Calculated properties

fluorinated bixbyite In2O3(111), with 3.4 F per nm², ligand transfer F* + Si(CH3)4 → CH3* + SiF(CH3)3, which hands CH3 to a top In atom (originally bonded to 3 O and 3 F), 1.78 nm² cell; r2SCAN+rVV10; Bader charge of the reacting F atom at the transition state -0.83 e; Bader charge of the reacting Si atom at the transition state 2.88 e; Bader charge of the reacting C atom at the transition state -0.41 e